Calculated properties

Within ωB97M-V//ωB97X-D3(BJ), gaseous GeEt3 (name: triethylgermanium) (remark: not checked against measurements) is found to have an IE_v of 6.99 eV, an adiabatic IP of 6.02 eV, a vertical electron affinity of 0.58 eV, an electron affinity E(optimized neutral) − E(optimized anion) of 1.32 eV and an anion vertical electron detachment energy (VEDE) of 1.80 eV.

gaseous InS (name: indium monosulfide) was studied in ωB97M-V//ωB97X-D3(BJ) (remark: not checked against measurements), where its IE_v equals 8.72 eV, its adiabatic IP equals 8.30 eV, its vertical electron affinity equals 2.64 eV, its electron affinity E(optimized neutral) − E(optimized anion) equals 2.65 eV and its anion vertical electron detachment energy (VEDE) equals 2.66 eV.

gaseous TaF3(NH2) (name: amidotrifluorotantalum) was studied in r²SCAN-D4//ωB97X-D3(BJ) (remark: not checked against measurements), where its IE_v equals 7.83 eV, its adiabatic IP equals 6.68 eV, its vertical electron affinity equals 0.27 eV, its electron affinity E(optimized neutral) − E(optimized anion) equals 1.21 eV and its anion vertical electron detachment energy (VEDE) equals 1.62 eV.

gaseous NbH5 (name: niobium pentahydride) was studied in r²SCAN-D4//ωB97X-D3(BJ) (remark: not checked against measurements), where its IE_v equals 10.90 eV, its first adiabatic ionization energy (cation relaxes to a rearranged structure) equals 7.87 eV, its vertical electron affinity equals 1.41 eV, its electron affinity E(optimized neutral) − E(optimized anion) equals 1.70 eV and its anion vertical electron detachment energy (VEDE) equals 1.90 eV.

gaseous TiCl3(StBu) (name: (tert-butanethiolato)trichlorotitanium) was studied in ωB97M-V//ωB97X-D3(BJ) (remark: not checked against measurements), where its IE_v equals 9.40 eV, its vertical electron affinity equals 2.40 eV, its electron affinity E(optimized neutral) − E(optimized anion) equals 2.89 eV and its anion vertical electron detachment energy (VEDE) equals 3.22 eV.

Within PBE0-D3(BJ)//ωB97X-D3(BJ), gaseous GeMe3 (name: trimethylgermanium) (remark: not checked against measurements) is found to have an IE_v of 7.27 eV, an adiabatic IP of 6.27 eV, a vertical electron affinity of 0.43 eV, an electron affinity E(optimized neutral) − E(optimized anion) of 1.10 eV and an anion vertical electron detachment energy (VEDE) of 1.63 eV.

gaseous RuO2(OH)2 (name: dihydroxodioxoruthenium) was studied in CCSD(T)//ωB97X-D3(BJ) (remark: not checked against measurements), where its IE_v equals 10.28 eV, its adiabatic IP equals 10.16 eV, its vertical electron affinity equals 1.78 eV and its electron affinity E(optimized neutral) − E(optimized anion) equals 2.42 eV.

gaseous Pd(O2CH)2 (name: bis(formato)palladium) was studied in r²SCAN-D4//ωB97X-D3(BJ) (remark: not checked against measurements), where its IE_v equals 9.70 eV, its adiabatic IP equals 9.66 eV, its vertical electron affinity equals 1.16 eV, its electron affinity E(optimized neutral) − E(optimized anion) equals 2.23 eV and its anion vertical electron detachment energy (VEDE) equals 3.25 eV.